First-principles data

Calculations on TiP-type HfAs (P6_3/mmc) with r²SCAN yield a formation energy of -1.15 eV per atom.

Calculations on HfBrCl (P-3m1) with HSE06+D3 yield a volume of 21.5 Å³ per atom.